Compound & Symmetry & System & Method & Remark & Ordinary low-field Hall coefficient R_H for B ∥ a at 295 K (negative for electrons) [×10⁻¹⁰ m³/C] & Ordinary low-field Hall coefficient R_H for B ∥ b at 295 K (negative for electrons) [×10⁻¹⁰ m³/C] & low-field ordinary R_H (295 K, H ∥ c) [×10⁻¹⁰ m³/C] & Ordinary ⟨R_H⟩ (295 K, B → 0, orientation average) [×10⁻¹⁰ m³/C] \\
\hline
orthorhombic TaNiAs & Pnma, #62 & r2SCAN structure, axes b < a < c & r2SCAN + Boltzmann transport with a constant relaxation time & this method missed its lab check on Hall coefficients for a constant mean free path; a component's sign depends on the scattering that is assumed & 12.6 & 51.1 & -1.59 & 20.7 \\